Calculated properties

The (Ge_Si–S_Si) defect complex in Si-I (charge 0, atom: Ge with 3 Si at 2.35 to 2.37 Å and 1 S at 2.77 Å, part of the defect) was studied in r2SCAN ΔSCF (remark: such values missed their lab check; one k-point can split like atoms by about 0.3 eV), where its initial-state contribution to the Ge 2p core-level shift relative to substitutional Ge on the Si site in charge state 0 equals 0.15 eV.
Within r2SCAN ΔSCF, Si on Ge's site next to interstitial F in diamond-cubic Ge (Fd-3m) (at the measured lattice, charge +1, atom: Ge with 1 F at 1.99 Å and 3 Ge at 2.42 Å, 2.0 Å from the defect) (remark: such values missed their lab check; one k-point can split like atoms by about 0.3 eV) is found to have a Ge 2p initial-state CLS vs. defect-free bulk of 0.97 eV.